With ωB97X-D3(BJ), we obtain for gaseous SiHFBr⁺ (singlet, cation of: bromofluorosilyl radical) a harmonic frequency 1 of 6 (lowest to highest) of 234 cm-1, a harmonic frequency 2 of 6 (lowest to highest) of 538 cm-1, a harmonic frequency 3 of 6 (lowest to highest) of 546 cm-1, a harmonic frequency 4 of 6 (lowest to highest) of 801 cm-1, a harmonic frequency 5 of 6 (lowest to highest) of 1051 cm-1 and a harmonic frequency 6 of 6 (lowest to highest) of 2374 cm-1. With r2SCAN+rVV10, we obtain for the band of the C-C stretch of CH bonded to two C and Hf (mixed with the bend of CH bonded to two C and Hf; the 2nd highest in wavenumber of 3 such; 6 modes per cell) at the reacting site after the step O-H* + Hf(MeCp)2Me(OMe) → O-Hf(MeCp)2(OMe)* + CH4 on SiO2(101) (α-cristobalite, 4.9 single silanols/nm²) (A_cell = 1.6 nm²) (remark: such values missed their lab check in r2SCAN+rVV10; the product may have lower forms) an intensity-weighted ⟨ν̃_harm⟩ of 1413 cm-1 and a harmonic wavenumber with deuterium substituted for hydrogen of 1362 cm-1. Calculations on the point defect N_i in GaInO4Zn (space group P2/m) (Ga and Zn ordered in rows, charge +3, C1 symmetry, local vibrational mode: the 3rd highest of 3 found about its light atoms) with PBEsol at r2SCAN's lattice (remark: its lab check passed, but had no case like this; further local modes may be missing) yield a ν_harm of 859 cm-1. With r2SCAN+rVV10, we obtain for the band of the antisymmetric stretch of H bonded to two Si (one mode per cell) at the reacting site after the step SiH3* → SiH* + H2(g) (at two bonded surface atoms (Ge-SiH3 and Ge-H)) on (110)-oriented silicon with hydrogen surface termination outside the reaction site (A_cell = 1.3 nm²) (remark: the product may have lower forms) a ν̃_harm of 1607 cm-1 and a harmonic wavenumber with deuterium substituted for hydrogen of 1137 cm-1. With r2SCAN+rVV10, we obtain for the band of the symmetric Ru-F stretch of F bonded to three Ru (one mode per cell) at the reacting site before the step F* + BF2* → BF3 (earlier: BF3 dissociates at its bond to F) on bare (0001)-oriented Ru (A_cell = 1.0 nm²) (remark: such values missed their lab check in r2SCAN+rVV10) a ν̃_harm of 380 cm-1. With RPBE at r2SCAN's lattice, we obtain for C on O's site next to C on O's site in monoclinic HfO2 (space group P21/c) (charge -2, at a 4-fold site of O and a 3-fold site of O, C1 symmetry, local vibrational mode: the 2nd highest of 2) (remark: its lab check passed, but had no case like this; may lie within the host's longitudinal optical band) a ν_harm of 820 cm-1. Calculations on the band of the symmetric Ir-O stretch of O bonded to three Ir (4 modes per cell) on Ir(111), with a quarter layer of O in fcc hollows (2×2) (A_cell = 1.0 nm²) with rev-vdW-DF2 (remark: such values missed their lab check in r2SCAN+rVV10) yield an intensity-weighted ⟨ν̃_harm⟩ of 519 cm-1. With r2SCAN, we obtain for the (C_P–H_i) defect complex in ZB InP (charge 0, C3v symmetry, local vibrational mode: the 4th highest of 4) a ν_harm of 410 cm-1, a harmonic LVM frequency ω after D-for-H substitution at the defect of 398 cm-1 and a harmonic LVM frequency (defect carbon as ¹³C instead of ¹²C) of 398 cm-1. With RPBE at r2SCAN's lattice, we obtain for the (Si_Hf–V_Zr) defect complex in ordered Hf0.5Zr0.5O2 (space group Pc) (polar orthorhombic phase, Hf and Zr in alternate (001) planes, charge -4, C1 symmetry, local vibrational mode: the 3rd highest of 4, mostly of atoms other than the defect's Si) (remark: its lab check passed, but had no case like this) a ν_harm of 815 cm-1. With HSE06 at r2SCAN's lattice, we obtain for the (C_O–C_O) defect complex in α-Al2O3 (charge -1, C1 symmetry, local vibrational mode: the highest of 2) (remark: its lab check passed, but had no case like this) a ν_harm of 987 cm-1. Calculations on gaseous BHFCl⁺ (doublet, cation of: chlorofluoroborane) with ωB97X-D3(BJ) yield a harmonic frequency 1 of 6 (lowest to highest) of 334 cm-1, a harmonic frequency 2 of 6 (lowest to highest) of 588 cm-1, a harmonic frequency 3 of 6 (lowest to highest) of 606 cm-1, a harmonic frequency 4 of 6 (lowest to highest) of 848 cm-1, a harmonic frequency 5 of 6 (lowest to highest) of 1520 cm-1 and a harmonic frequency 6 of 6 (lowest to highest) of 1960 cm-1. Calculations on the point defect O_Ge in diamond-cubic Ge (at the measured lattice, charge -2, Cs symmetry, local vibrational mode: the highest of 2, an asymmetric Ge-O-Ge stretch) with r2SCAN yield a ν_harm of 684 cm-1, a harmonic frequency calculated in the 64-atom host supercell with one k-point of 672 cm-1 and a harmonic wavenumber after ¹⁶O → ¹⁸O isotopic substitution of the defect's oxygen of 648 cm-1. With rev-vdW-DF2, we obtain for the band of the symmetric Si-C stretch of CH3 bonded to Si (one mode per cell) at the reacting site after the step O-H* + SiMe3(NMe2) → O-SiMe3* + HNMe2 on ZnO(0001) (wurtzite, hydroxylated, bridging OH 5.6/nm²) (A_cell = 1.1 nm²) (remark: such values missed their lab check in r2SCAN+rVV10; the slab has an unscreened polarization field; the product may have lower forms) a ν̃_harm of 587 cm-1. With RPBE at r2SCAN's lattice, we obtain for the (V_Si–H_i) defect complex in 4H-CSi (4H polytype, charge -2, C1 but nearly Cs symmetry, local vibrational mode: the highest of 3, mainly a stretch of C-H) a ν_harm of 2922 cm-1. Calculations on gaseous InHBr⁺ (singlet, cation of: bromohydridoindium) with ωB97X-D3(BJ) yield a harmonic frequency 1 of 4 (lowest to highest) of 330 cm-1, a harmonic frequency 2 of 4 (lowest to highest) of 432 cm-1, a harmonic frequency 3 of 4 (lowest to highest) of 433 cm-1 and a harmonic frequency 4 of 4 (lowest to highest) of 2061 cm-1. Calculations on gaseous IrO2Br⁻ (doublet, anion of: bromodioxoiridium) with ωB97X-D3(BJ) yield a harmonic frequency 1 of 6 (lowest to highest) of 134 cm-1, a harmonic frequency 2 of 6 (lowest to highest) of 164 cm-1, a harmonic frequency 3 of 6 (lowest to highest) of 227 cm-1, a harmonic frequency 4 of 6 (lowest to highest) of 294 cm-1, a harmonic frequency 5 of 6 (lowest to highest) of 904 cm-1 and a harmonic frequency 6 of 6 (lowest to highest) of 988 cm-1. Calculations on the band of the rock of NH2 bonded to Al (the 3rd highest in wavenumber of 3 such; 2 modes per cell) on AlN(0001) with a full mixed monolayer on the first-layer Al atoms (75% NH2, 25% NH3) (A_cell = 1.0 nm²) with PBEsol (remark: the slab has an unscreened polarization field) yield an intensity-weighted ⟨ν̃_harm⟩ of 726 cm-1. Calculations on the band of the symmetric N-H stretch of NH2 bonded to Si (2 modes per cell) on amorphous Si2N2O surface terminated with 1.7 NH2, 3.4 OH and 3.4 NH groups per nm² (A_cell = 1.2 nm²) with PBEsol (remark: such values missed their lab check in r2SCAN+rVV10; one small patch, and a learned potential made the glass) yield an intensity-weighted ⟨ν̃_harm⟩ of 3414 cm-1. With ωB97X-D3(BJ), we obtain for gaseous TaH2⁻ (triplet, anion of: tantalum dihydride) (remark: a ground state's spin is unsure) a harmonic frequency 1 of 3 (lowest to highest) of 467 cm-1, a harmonic frequency 2 of 3 (lowest to highest) of 1490 cm-1 and a harmonic frequency 3 of 3 (lowest to highest) of 1595 cm-1. With rev-vdW-DF2, we obtain for the band of the symmetric Hf-Cl stretch of Cl bonded to Hf (one mode per cell) at the reacting site after the step O-H* + HfCl4 → O-HfCl3* + HCl on hydroxylated bixbyite-phase In2O3(111) with 3.4 × 10¹⁴ bridging OH per cm² (A_cell = 1.8 nm²) (remark: such values missed their lab check in r2SCAN+rVV10; noisy force constants; the product may have lower forms; less sure, as it couples to atoms that were held) a ν̃_harm of 323 cm-1. Calculations on Ge on Y's site next to N on O's site in cubic Y2O3 (space group Ia-3) (charge +4, C1 symmetry, local vibrational mode: the highest of 4 found about its light atoms) with PBEsol at r2SCAN's lattice (remark: its lab check passed, but had no case like this) yield a ν_harm of 918 cm-1. Calculations on the band of the N-H stretch of hydrogen-bonded NH bonded to two Si (the lower in wavenumber of 2 such; one mode per cell) at the reacting site after the step N-H* + SiMe3Cl → N-SiMe2Cl* + CH4 on NH2/NH-terminated β-Si3N4(0001) (6.0 NH2 nm⁻², 6.0 NH nm⁻²) (A_cell = 1.5 nm²) with rev-vdW-DF2 (remark: such values missed their lab check in r2SCAN+rVV10; the product may have lower forms) yield a ν̃_harm of 3045 cm-1. Calculations on gaseous ZnH2⁺ (doublet, cation of: zinc dihydride) with ωB97X-D3(BJ) yield a harmonic frequency 1 of 3 (lowest to highest) of 227 cm-1, a harmonic frequency 2 of 3 (lowest to highest) of 958 cm-1 and a harmonic frequency 3 of 3 (lowest to highest) of 1508 cm-1. Calculations on gaseous IrO2I (name: iododioxoiridium) with ωB97X-D3(BJ) yield a harmonic frequency 1 of 6 (lowest to highest) of 150 cm-1, a harmonic frequency 2 of 6 (lowest to highest) of 207 cm-1, a harmonic frequency 3 of 6 (lowest to highest) of 220 cm-1, a harmonic frequency 4 of 6 (lowest to highest) of 290 cm-1, a harmonic frequency 5 of 6 (lowest to highest) of 1045 cm-1 and a harmonic frequency 6 of 6 (lowest to highest) of 1099 cm-1. With r2SCAN, we obtain for the point defect C_i in monoclinic Ga2O3 (charge +2, C1 symmetry, local vibrational mode: the 2nd highest of 3, mainly a stretch of O-C) (remark: its lab check passed, but had no case like this) a ν_harm of 1285 cm-1, a harmonic LVM frequency (defect carbon as ¹³C instead of ¹²C) of 1251 cm-1 and a harmonic wavenumber after ¹⁶O → ¹⁸O isotopic substitution of one oxygen atom 1.31 Å from the defect's carbon of 1264 cm-1. Calculations on gaseous SiFCl (name: chlorofluorosilylene) with ωB97X-D3(BJ) yield a harmonic frequency 1 of 3 (lowest to highest) of 270 cm-1, a harmonic frequency 2 of 3 (lowest to highest) of 535 cm-1 and a harmonic frequency 3 of 3 (lowest to highest) of 860 cm-1. With ωB97X-D3(BJ), we obtain for gaseous HN3 (name: hydrazoic acid) a harmonic frequency 1 of 6 (lowest to highest) of 552 cm-1, a harmonic frequency 2 of 6 (lowest to highest) of 634 cm-1, a harmonic frequency 3 of 6 (lowest to highest) of 1212 cm-1, a harmonic frequency 4 of 6 (lowest to highest) of 1322 cm-1, a harmonic frequency 5 of 6 (lowest to highest) of 2331 cm-1 and a harmonic frequency 6 of 6 (lowest to highest) of 3532 cm-1. Calculations on a gain peak (mostly the antisymmetric Si-H stretch of SiH2 bonded to Si) in the infrared difference spectrum (after less before, reacting groups only, field normal to the surface, 20 cm-1 line width) of the step Si2H6(g) → Si2H5* + H* (at the two atoms of one dimer (bare Si and bare Si)) on clean Si0.75Ge0.25(001)-2×1 (A_cell = 2.4 nm²) with r2SCAN+rVV10 (remark: the product may have lower forms) yield a ν̃_harm of 2216 cm-1. Calculations on gaseous RhHCl2⁻ (doublet, anion of: dichlorohydridorhodium) with ωB97X-D3(BJ) yield a harmonic frequency 1 of 6 (lowest to highest) of 83 cm-1, a harmonic frequency 2 of 6 (lowest to highest) of 121 cm-1, a harmonic frequency 3 of 6 (lowest to highest) of 293 cm-1, a harmonic frequency 4 of 6 (lowest to highest) of 338 cm-1, a harmonic frequency 5 of 6 (lowest to highest) of 585 cm-1 and a harmonic frequency 6 of 6 (lowest to highest) of 2280 cm-1. Calculations on the band of the Ge-H stretch of GeH bonded to two Ge and Si (one mode per cell) at the reacting site after the step Si-H* + Hf(NMe2)4 → Si-Hf(NMe2)3* + HNMe2 on Si0.5Ge0.5(100)-(2×1):H (one H bonded to each dimer atom) (A_cell = 1.2 nm²) with rev-vdW-DF2 (remark: one random arrangement of the alloy; the product may have lower forms) yield a ν̃_harm of 1929 cm-1. Calculations on gaseous SO2 (name: sulfur dioxide) with ωB97X-D3(BJ) yield a harmonic frequency 1 of 3 (lowest to highest) of 539 cm-1, a harmonic frequency 2 of 3 (lowest to highest) of 1241 cm-1 and a harmonic frequency 3 of 3 (lowest to highest) of 1440 cm-1. Calculations on Si on Ga's site next to interstitial H in wurtzite GaN (space group P63mc) (charge 0, Cs symmetry, local vibrational mode: the highest of 11, mainly a stretch of Si-H) with HSE06 at r2SCAN's lattice yield a ν_harm of 1764 cm-1.